{"formula": "an extra F atom in amorphous W2N", "case": "mean over cells, most stable site half filled in equilibrium with ideal F2 gas", "xc": "r2SCAN", "remark": "not checked against measurements; a cell of the glass isn't fully settled; a most stable site has a host atom moved to another place, and a lower one may have been missed; the glass itself settled at a site, which makes this unsure; a learned potential made the glass", "log10 of the gas pressure in bar (25 °C)": -99.2, "log10 of the gas pressure in bar (100 °C)": -77.6, "log10 of the gas pressure in bar (400 °C)": -39.4}
{"formula": "am-InGaZnO4", "case": "Zn atom (bonded to 4 O; 3.71 Å from the defect) at an O vacancy holding one H (charge -1; as H on metal; the missing O was bonded to 3 In and 1 Zn; nearest metals In at 2.1 Å, In at 2.1 Å, In at 2.4 Å, Zn at 2.4 Å and Zn at 3.0 Å)", "xc": "r2SCAN", "remark": "such values missed their lab check; a learned potential made the glass; it may ionize in a larger cell; metals trap two of the electrons, and in HSE06 such forms are almost never as stable as charge +1", "quadrupole coupling C_Q of ⁶⁷Zn [MHz]": 23.6, "field-gradient asymmetry η": 0.45}
{"formula": "an O vacancy with added H near the interface of amorphous HfO2 on amorphous SiO2 (model 2)", "case": "1.0 Å into the amorphous HfO2 from interface 1", "xc": "HSE06", "remark": "one site in one model; a metastable level; the passivant doesn't stay bonded at the defect; a nearby site is lower; a lower state of another sort isn't counted; its depth differs with its charge; this method missed its lab check", "transition level above valence band of amorphous HfO2 (+3/+2) [eV]": 3.93}
{"formula": "AlV2C", "sg": "P63/mmc, hexagonal", "case": "Mg diffusion via vacancies, on the Al sublattice, in a pair with one Al vacancy", "xc": "PBEsol on r²SCAN geometries", "remark": "the same calculation in r2SCAN missed its lab check", "activation energy of diffusion at a fixed vacancy concentration [eV]": 0.89}
{"formula": "h-BN", "case": "Mg–Mg complex (MgB–MgB), at the measured lattice, charge -1, spin 1/2, about C1 symmetry, nucleus: N with 3 B at 1.41 to 1.48 Å, 2.42 Å from the atom with the most spin", "xc": "r²SCAN on HSE06 geometries", "remark": "this charge is never the stable one; in a test radical the isotropic part was over 25% off the all-electron value", "isotropic ¹⁴N hyperfine coupling a [MHz]": 6.45, "axial ¹⁴N hyperfine coupling b (A∥ = a + 2b) [MHz]": 1.70}
{"formula": "a-Ga-Zn-O (cation ratio Ga:Zn = 1:5)", "case": "O atom (bonded to 1 Ga and 3 Zn; 3.67 Å from the defect) at an O vacancy (charge 0; the missing O was bonded to 1 Ga and 2 Zn; nearest metals Ga at 1.5 Å, Zn at 1.5 Å, Zn at 1.8 Å, Ga at 3.1 Å and Zn at 3.2 Å)", "xc": "r2SCAN", "remark": "not checked against measurements; a learned potential made the glass; with the core hole its sign may differ", "initial-state O 1s binding-energy shift (relative to its element's mean in the defect-free film) [eV]": 0.27, "initial-state O 1s binding-energy shift (relative to the same atom without the defect) [eV]": -0.05}
{"formula": "am-In2O3", "case": "O atom (bonded to 4 In; to 3 In without the defect; 3.06 Å from the defect) at interstitial H (charge -1; as a hydroxyl; nearest metals In at 2.6 Å, In at 2.7 Å, In at 2.7 Å, In at 2.9 Å and In at 2.9 Å)", "xc": "r2SCAN", "remark": "not checked against measurements; a learned potential made the glass; metals trap two of the electrons, and in HSE06 such forms are almost never as stable as charge +1; includes a lasting rearrangement of the glass; without the cell's charged background, about 0.2 eV higher per unit of positive charge; with the core hole its sign may differ", "initial-state O 1s binding-energy shift (relative to its element's mean in the defect-free film) [eV]": 0.05, "initial-state O 1s binding-energy shift (relative to the same atom without the defect) [eV]": -0.37}
{"formula": "slab model of the orthorhombic Pca21 Hf0.5Zr0.5O2 (011) surface (free-standing, 8 cation layers)", "case": "polarization parallel to c, Hf and Zr on alternate planes, -1.5% in-plane biaxial strain, 1 × (OH⁻ added at the polarization's positive face, H⁺ added at its negative face) per 36 Å² cell", "xc": "r²SCAN+rVV10", "remark": "not checked against measurements; the bare film is only metastable", "energy change from the bare film (per pair of charges put on the faces, taking up H2O, negative if favorable) [eV]": -3.267}
{"formula": "W2C", "sg": "P-31m, trigonal", "case": "dissolved Be, element-rich limits at μ_i = μ_i(pure element) or where a vacancy formation energy reaches zero, other compounds neglected", "xc": "optB86b-vdW on r²SCAN geometries", "remark": "the same calculation in r2SCAN missed its lab check", "equilibrium activation energy of diffusion by W vacancies, from its most stable site (W-rich) [eV]": 4.00, "equilibrium activation energy of diffusion by W vacancies, from its most stable site (C-rich) [eV]": 3.92}
{"formula": "Pt", "sg": "Fm-3m", "case": "P migration by the interstitial mechanism, under 1 bar of P2, as if the solution stayed dilute and no compound formed", "xc": "RPBE + harmonic transition-state theory on rescaled r²SCAN geometries and vibrations", "remark": "not checked against measurements; run without spin, though r2SCAN would give the crystal moments; the small cell strains the saddle, raising its energy", "log10 of the permeability in atoms/(m s) (100 °C)": 6.4, "log10 of the permeability in atoms/(m s) (400 °C)": 11.4, "log10 of the permeability in atoms/(m s) (800 °C)": 13.8}
{"formula": "bare ruthenium (0001) substrate", "case": "band of the skeletal bend at N bonded to two C and two Ru (mixed with the rock of CH3 bonded to N; symmetric Ru-N stretch of N bonded to two C and two Ru; the higher in wavenumber of 2 such; one mode per cell) at the reacting site after the step SiMe3* → SiMe2* + Me* (earlier: SiMe3(NMe2) dissociates at its bond to NMe2), cell area 1.0 nm²", "xc": "r²SCAN+rVV10", "remark": "not checked against measurements; the product may have lower forms", "infrared intensity (per cell, field normal to the surface) [km/mol]": 0.0}
{"formula": "the gas-phase reaction Mo(N(CH3)2)4 + cyclo[NHSiH2NHSiH2] → Mo(cyclo[NSiH2NHSiH2])(N(CH3)2)3 + HN(CH3)2", "case": "second reactant: a molecular model of a silazane ring of two Si; surface modeled: silicon nitride", "xc": "PW6B95-D3(BJ)//ωB97X-D3(BJ)", "remark": "not checked against measurements; a structure keeps a stray imaginary mode", "reaction enthalpy at 298 K [kJ/mol]": -4.7}
{"formula": "wurtzite GaN", "sg": "P63mc", "case": "Al on Ga's site next to Ca on Ga's site, charge 0, spin 1/2, about C1 symmetry, nucleus: Ga with 4 N at 1.92 to 1.96 Å, 1.96 Å from the atom with the most spin", "xc": "HSE06", "remark": "the isotropic part lacks core polarization", "isotropic ⁶⁹Ga hyperfine coupling a [MHz]": -97.4, "axial ⁶⁹Ga hyperfine coupling b (A∥ = a + 2b) [MHz]": 1.35}
{"formula": "the aqueous oxidation of the Si-Si bond of SiH(SiH3)(OH)-SiH3 (a cluster model of silicon) by ClO⁻", "case": "3 further explicit waters, etchant at 1 mol/L, one-step oxidation", "xc": "ωB97M-V/SMD//B3LYP-D4", "remark": "this method missed its lab check", "Gibbs energy of the reactant complex relative to the separated reactants (25 °C) [kJ/mol]": 14.6, "Gibbs energy of the transition state relative to the separated reactants (2 Si-O bonds form, Si-Si breaks and O-Cl breaks, 25 °C) [kJ/mol]": 37.2, "Gibbs energy of the product complex relative to the separated reactants (25 °C) [kJ/mol]": -490.2}
{"formula": "3C-SiC", "sg": "F-43m", "case": "Au on Si's site, 3C polytype, charge -2, spin 1/2, about Cs symmetry, nucleus: C with 3 Si at 1.80 to 1.83 Å and 1 Au at 2.14 Å, 3.47 Å from the atom with the most spin, mean of 2 alike", "xc": "PBEsol on HSE06 geometries", "isotropic ¹³C hyperfine coupling a [MHz]": 5.07, "axial ¹³C hyperfine coupling b (A∥ = a + 2b) [MHz]": 8.80, "net spin on the atom (in its Voronoi cell) [electrons]": 0.098}
{"formula": "t-ZrO2:Be (P42/nmc) with 3.12% Be on the cation sublattice and 1.56% charge-compensating V_O on the O sublattice", "case": "in-plane lattice fixed to the polar phase's (111) plane at 0% biaxial strain, most stable orientation of this phase, one Zr31BeO63 special quasirandom structure", "xc": "HSE06 on r²SCAN+rVV10 geometries", "remark": "the same calculation in r2SCAN+rVV10 missed its lab check", "energy relative to the polar Pca21 film [meV per formula unit]": 0.2}
{"formula": "a-In-Ga-O (cation ratio In:Ga = 1:5)", "case": "O atom (of a hydroxyl; neighbours Ga at 1.91 Å (which has 4 O), Ga at 1.95 Å (5 O); H at 0.992 Å; 0.99 Å from the defect) at interstitial H (charge +1; as a hydroxyl; nearest metals Ga at 2.3 Å, Ga at 2.5 Å, Ga at 2.6 Å, Ga at 2.7 Å and Ga at 2.9 Å), broadening = 1 eV, energy calibrated to expt. ZnO peak", "xc": "LAK with a full core hole on r²SCAN geometries", "remark": "such values missed their lab check; a learned potential made the glass", "onset of the O K-edge absorption (where the cross-section reaches 0.25 Mb) [eV]": 534.28, "centroid of the O K-edge absorption (over 528 to 548 eV) [eV]": 539.88, "peak energy of the O K-edge absorption (1st of 3 peaks) [eV]": 535.8, "peak energy of the O K-edge absorption (2nd of 3 peaks) [eV]": 538.3, "peak energy of the O K-edge absorption (3rd of 3 peaks) [eV]": 541.4}
{"formula": "aqueous-phase oxidation of Si(OH)3-SiH2SiH3 (a model cluster for silicon) by HO2⁻ at the Si-Si bond", "case": "3 more waters included explicitly, 1 mol dm⁻³ etchant, oxidation proceeds stepwise", "xc": "PBE0-D3(BJ)/SMD//B3LYP-D4", "remark": "this method missed its lab check", "Gibbs energy of the reactant complex relative to the separated reactants (25 °C) [kJ/mol]": -22.8, "Gibbs energy of the first transition state relative to the separated reactants (Si-O forms, 25 °C) [kJ/mol]": 19.7, "Gibbs energy of the intermediate relative to the separated reactants (adduct, 25 °C) [kJ/mol]": 1.8, "Gibbs energy of the second transition state relative to the separated reactants (Si-O forms, Si-Si breaks, O-O breaks and H transfer, 25 °C) [kJ/mol]": 18.2, "Gibbs energy of the product complex relative to the separated reactants (25 °C) [kJ/mol]": -526.6}
{"formula": "a-In-Zn-O (cation ratio In:Zn = 1:2)", "case": "H atom (neighbours Zn at 1.62 Å (which has 3 O), Zn at 1.94 Å (4 O); nearest O at 2.39 and 2.67 Å) at an O vacancy holding one H (charge -1; as H on metal; the missing O was bonded to 2 In and 2 Zn; nearest metals In at 1.9 Å, Zn at 2.1 Å, Zn at 2.1 Å, In at 2.2 Å and Zn at 3.5 Å)", "xc": "HSE06 on r²SCAN geometries", "remark": "such values missed their lab check, which had only other elements; a learned potential made the glass; it may ionize in a larger cell; metals trap two of the electrons, and in HSE06 such forms are almost never as stable as charge +1", "quadrupole coupling C_Q of ²H [MHz]": 0.066, "field-gradient asymmetry η": 0.02}
{"formula": "bare Rh(111) slab", "case": "N atom (in C2H6N; bonded to 2 C, and to 2 Rh of the surface) of reacted Ta(NMe2)5 (split into C8H24N4Ta (on Rh) and C2H6N (on Rh)), coverage 1.01 × 10¹⁴ cm⁻²", "xc": "r²SCAN ΔSCF on r²SCAN+rVV10 geometries", "remark": "not checked against measurements; other products may be lower", "core-level N 1s binding-energy shift (relative to N bonded to 2 C and Ta in gaseous Ta(NMe2)5, a mean over 5 such atoms, after adding the adsorbate-free surface's work function) [eV]": 0.69, "initial-state part of the N 1s shift (relative to N bonded to 2 C and Ta in gaseous Ta(NMe2)5, a mean over 5 such atoms, after adding the adsorbate-free surface's work function) [eV]": 3.35, "final-state (screening) part of the N 1s shift (relative to N bonded to 2 C and Ta in gaseous Ta(NMe2)5, a mean over 5 such atoms, after adding the adsorbate-free surface's work function) [eV]": -2.66}
{"formula": "amorphous In-Ga-Zn oxide (In:Ga:Zn = 3:2:1)", "case": "In atom (bonded to 5 O; 2.64 Å from the defect) at an O vacancy (charge +2; the missing O was bonded to 4 In; nearest metals In at 2.4 Å, In at 2.4 Å, In at 2.6 Å, In at 2.7 Å and Ga at 3.3 Å)", "xc": "r2SCAN", "remark": "such values missed their lab check, which had only other elements; a learned potential made the glass; includes a lasting rearrangement of the glass", "quadrupole coupling C_Q of ¹¹⁵In [MHz]": 235, "field-gradient asymmetry η": 0.86}
{"formula": "a-In-Ga-O (cation ratio In:Ga = 1:1)", "case": "O atom (neighbours Ga at 1.83 Å (which has 4 O), In at 2.06 Å (5 O), In at 2.26 Å (5 O); 3.36 Å from the defect) at an O vacancy with one H 3.7 Å away (charge -1; as H on metal; the missing O was bonded to 1 In and 2 Ga; the metals nearest to the vacant site are In at 1.5 Å, In at 2.0 Å, In at 2.4 Å, In at 3.3 Å and Ga at 3.3 Å)", "xc": "HSE06 ΔSCF on r²SCAN geometries", "remark": "not checked against measurements; a learned potential made the glass; it may ionize in a larger cell; metals trap two of the electrons, and in HSE06 such forms are almost never as stable as charge +1; without the cell's charged background, about 0.2 eV higher per unit of positive charge", "core-level O 1s binding-energy shift (relative to its element's mean in the defect-free film) [eV]": -0.37}
{"formula": "SrF2(111)", "case": "reaction Sr* + F* + NH3(g) → Sr(NH2)* + HF(g) at a top Sr atom (originally bonded to 7 F), 1.29 nm² cell", "xc": "r²SCAN+rVV10", "remark": "not checked against measurements", "reaction energy of the ligand's uptake [eV]": 2.04}
{"formula": "TiSi2O6 in non-crystalline form", "case": "one He atom, at one cell's bottleneck, in a ring of 3 Ti, 3 Si and 6 O atoms, centred 2.26 Å from the nearest atom of the undisturbed glass, closest contact He to O 2.40 Å, at the transition state", "xc": "r²SCAN+rVV10", "remark": "a learned potential made the glass", "Bader charge of He [e]": -0.03, "largest displacement of an atom of the glass [Å]": 0.14, "strain energy of the glass [eV]": 0.03}